According to PBE0-D3(BJ)//ωB97X-D3(BJ), the gas-phase dissociative electron attachment e⁻ + SbH2(NEt2) → SbH2 + NEt2⁻ (remark: not checked against measurements) has a thermochemical reaction threshold ΔE(0 K) of 1.30 eV.

According to PBE0-D3(BJ)//ωB97X-D3(BJ), the gas-phase dissociative ionization e⁻ + TiCl3(hmds) → TiCl2(hmds)⁺ (rearranged) + Cl + 2 e⁻ (hmds: bis(trimethylsilyl)amido) (remark: not checked against measurements) has a thermochemical reaction threshold ΔE(0 K) of 10.40 eV.

At the PBE0-D3(BJ)//ωB97X-D3(BJ) level, the gas-phase dissociative ionization e⁻ + Sn(MeCp)2 → Sn(MeCp)⁺ + MeCp + 2 e⁻ (remark: not checked against measurements) shows a thermochemical reaction threshold ΔE(0 K) of 7.65 eV.

At the ωB97M-V//ωB97X-D3(BJ) level, the gas-phase dissociative ionization e⁻ + RhCp(CO)(thf) → Rh(CO)(thf) + Cp⁺ + 2 e⁻ (thf: tetrahydrofuran) (remark: not checked against measurements) shows a thermochemical reaction threshold ΔE(0 K) of 11.17 eV.

At the B2GP-PLYP-D3(BJ)//ωB97X-D3(BJ) level, the gas-phase dissociative electron attachment e⁻ + Pt(OH)(dmap) → Pt(dmap)⁻ (rearranged) + OH (dmap: 1-dimethylamino-2-propoxo) (remark: not checked against measurements) shows a thermochemical reaction threshold ΔE(0 K) of 2.71 eV.

At the r2SCAN-D4//ωB97X-D3(BJ) level, the gas-phase ion-pair formation e⁻ + SbCl3(NHMe2) → SbCl2(NHMe2)⁺ + Cl⁻ + e⁻ (remark: not checked against measurements) shows a thermochemical reaction threshold ΔE(0 K) of 6.07 eV.

According to ωB97M-V//ωB97X-D3(BJ), the gas-phase dissociative electron attachment e⁻ + YCp2Br → YCp2⁻ + Br (remark: not checked against measurements; spin-contaminated) has a thermochemical reaction threshold ΔE(0 K) of 4.61 eV.

At the CCSD(T)//ωB97X-D3(BJ) level, the gas-phase dissociative electron attachment e⁻ + YCl2(NHtBu) → YCl(NHtBu)⁻ + Cl (remark: not checked against measurements) shows a thermochemical reaction threshold ΔE(0 K) of 4.09 eV.

At the B2GP-PLYP-D3(BJ)//ωB97X-D3(BJ) level, the gas-phase dissociative ionization e⁻ + ZrH(vinyl)3 → Zr(vinyl)3⁺ (rearranged) + H + 2 e⁻ (remark: not checked against measurements) shows a thermochemical reaction threshold ΔE(0 K) of 8.69 eV.

At the ωB97M-V//ωB97X-D3(BJ) level, the gas-phase electron-impact dissociative ionization SeH(NiPr2) + e⁻ → NiPr2⁺ (rearranged) + SeH + 2e⁻ (remark: not checked against measurements) shows a thermochemical reaction threshold ΔE(0 K) of 6.49 eV.

At the PBE0-D3(BJ)//ωB97X-D3(BJ) level, the gas-phase ion-pair formation e⁻ + CoCp(CO)(OH2) → CoCp(CO)⁻ + H2O⁺ + e⁻ (remark: not checked against measurements; a ground state's spin is unsure) shows a thermochemical reaction threshold ΔE(0 K) of 11.86 eV.

According to CCSD(T)//ωB97X-D3(BJ), the gas-phase ion-pair formation e⁻ + Ru(allyl)(CO)2 → Ru(allyl)(CO)⁻ + CO⁺ + e⁻ (remark: not checked against measurements; a ground state's spin is unsure) has a thermochemical reaction threshold ΔE(0 K) of 14.75 eV.

At the PBE0-D3(BJ)//ωB97X-D3(BJ) level, the gas-phase dissociative electron attachment e⁻ + NbCl5(thf) → NbCl4(thf)⁻ + Cl (thf: tetrahydrofuran) (remark: not checked against measurements) shows a thermochemical reaction threshold ΔE(0 K) of 0.81 eV.

At the r2SCAN-D4//ωB97X-D3(BJ) level, the gas-phase electron-impact dissociative ionization Cr(CO)4(PF3) + e⁻ → PF3⁺ + Cr(CO)4 + 2e⁻ (remark: not checked against measurements) shows a thermochemical reaction threshold ΔE(0 K) of 12.67 eV.

At the B2GP-PLYP-D3(BJ)//ωB97X-D3(BJ) level, the gas-phase dissociative ionization e⁻ + Sn(iPr)(NMe2)3 → Sn(iPr)(NMe2)2 + NMe2⁺ (rearranged) + 2 e⁻ (remark: not checked against measurements) shows a thermochemical reaction threshold ΔE(0 K) of 8.26 eV.

At the r2SCAN-D4//ωB97X-D3(BJ) level, the gas-phase dissociative ionization e⁻ + GeH3(hmds) → GeH2(hmds)⁺ + H + 2 e⁻ (hmds: bis(trimethylsilyl)amido) (remark: not checked against measurements) shows a thermochemical reaction threshold ΔE(0 K) of 9.63 eV.

At the CCSD(T)//ωB97X-D3(BJ) level, the gas-phase dissociative electron attachment e⁻ + GeCl2(NMe3) → GeCl(NMe3)⁻ (as loosely held pieces) + Cl (remark: not checked against measurements) shows a thermochemical reaction threshold ΔE(0 K) of 3.73 eV.

According to CCSD(T)//ωB97X-D3(BJ), the gas-phase ion-pair formation e⁻ + Sc(NH2)(OEt)2 → Sc(OEt)2⁺ + NH2⁻ + e⁻ (remark: not checked against measurements) has a thermochemical reaction threshold ΔE(0 K) of 9.22 eV.

According to PBE0-D3(BJ)//ωB97X-D3(BJ), the gas-phase ion-pair formation e⁻ + Y(NHMe)3 → Y(NHMe)2⁺ + NHMe⁻ + e⁻ (remark: not checked against measurements) has a thermochemical reaction threshold ΔE(0 K) of 8.63 eV.

According to ωB97M-V//ωB97X-D3(BJ), the gas-phase dissociative ionization e⁻ + AsMe2(OtBu) → AsMe(OtBu) + CH3⁺ + 2 e⁻ (remark: not checked against measurements) has a thermochemical reaction threshold ΔE(0 K) of 12.42 eV.

At the ωB97M-V//ωB97X-D3(BJ) level, the gas-phase dissociative electron attachment e⁻ + SiCl3(hfac) → SiCl2(hfac) + Cl⁻ (hfac: hexafluoroacetylacetonato) (remark: not checked against measurements) shows a thermochemical reaction threshold ΔE(0 K) of -1.11 eV.

According to CCSD(T)//ωB97X-D3(BJ), the gas-phase DEA pathway of C2F5CH2OH with C2F5⁻ as the ionic fragment and CH2OH as the neutral fragment (parent molecule: 2,2,3,3,3-pentafluoro-1-propanol) (remark: not checked against measurements) has a thermochemical reaction threshold ΔE(0 K) of 2.07 eV.